Computed values

formula	symmetry	case	theory	result
Cd3Hg3S4Se2	P1	superlattice with a 1 + 1 repeat	r²SCAN	harmonic mean of the directional hole effective masses 0.117 m₀; median optical excitation energy 3.969 eV
RbCs2Cu3P2	R-3m	-	HSE	mean atomic volume 29 Å3/atom